Calculated properties

ordered Sb2PTe0.5S1.5 [Cm]; HSE06+D3; mean separation ⟨d⟩ between phosphorus and its 3 closest neighbors: 2.467 Å
AsP2Sb3 [Cm]; r2SCAN+D3(BJ); mean separation ⟨d⟩ between phosphorus and its 3 closest neighbors: 2.579 Å; mean separation ⟨d⟩ between antimony and its 3 closest neighbors: 2.606 Å